bare Mo(110), surface Mo atom (bonded to 10 Mo, and to N of the adsorbate; 0.1 Å above the adsorbate-free surface's top heavy atom) beside reacted N2O (split into N2 (on Mo) and O (on Mo)), coverage 0.89 per nm² / RPBE ΔSCF on r2SCAN+rVV10 geometries (remark: other products may be lower) / EB(Mo 3d5/2) (EF = 0, calibrated to one experimental line): 227.89 eV / Mo 3d5/2 core-level shift with respect to the substrate line: -0.01 eV